First-principles data

We ran MACE-MPA-0 (machine-learned potential) on TaAlMg2O6 (R3, No. 146) (keeping the Mg2ScTaO6 lattice) and found that its G_Hill is 31.90 GPa, its E_Hill is 86.32 GPa, its elastic stiffness c11 is 226.4 GPa, its elastic stiffness c12 is 77.15 GPa, its elastic stiffness c13 is 26.17 GPa and its elastic stiffness c33 is 184.9 GPa.